DFT results

- AgCuZnSnTe4 (I-4): r2SCAN meta-GGA calculated energy gap between occupied and unoccupied states 0.000 eV
- Hg2Zn2SeTe3 (P-4m2): DFT (PBEsol) calculated energy gap between occupied and unoccupied states 0.000 eV
- SnGeSb4Te8 (Pm), neutral Te-on-Sb antisite (site 2 of 4), 28-atom cell: r²SCAN+D3(BJ) calculated energy gap between occupied and unoccupied states 0.000 eV
- GaAl<sub>3</sub>Sb<sub>4</sub> (Pm, #6), Pb on the Ga site, 1 out of 4: r²SCAN+rVV10+SOC calculated energy gap between occupied and unoccupied states 0.000 eV
- In<sub>2</sub>Ga<sub>2</sub>PSb<sub>3</sub> (Amm2, #38), neutral P antisite on the Ga site (next to 4 Sb), 32-site supercell: rev-vdW-DF2 calculated energy gap between occupied and unoccupied states 0.000 eV
- SnGeSi4 (Pm), Ga substituting for Si (site 4 of 8), 1 in 16: r²SCAN+rVV10 calculated energy gap between occupied and unoccupied states 0.000 eV
- MgAl<sub>2</sub>O<sub>4</sub> (magnesium aluminium oxide) (I4<sub>1</sub>/amd, #141), Pt on the Al site, 1 out of 8: HSE06 hybrid DFT calculated energy gap between occupied and unoccupied states 2.154 eV, total magnetization of the cell 1 μ_B, maximum local spin moment 0.612 μ_B
- ZrS<sub>2</sub>Br<sub>2</sub>, Sb on the S site (site 1 of 2) in a sheet, 25% Sb substitution: WC calculated energy gap between occupied and unoccupied states 0.186 eV